S replacing Ru at the coincidence interface of RuAl(110) with O-terminated α-quartz SiO2(0001), substituting on the most open Ru site, one solute atom per 1.26 nm², matched at 10:6 surface cells, rotated by 0°, SiO2 strained by 1.1% and -1%
functional: r²SCAN
remark: not checked against measurements; an idealized interface, with no sites tried inside the SiO2; the partner has distorted; may not be fully relaxed; the host has moments that may be an artifact; the interface was relaxed in a higher electronic state
segregation energy from substitutional solution in the RuAl bulk (negative when the solute is bound): -3.77 eV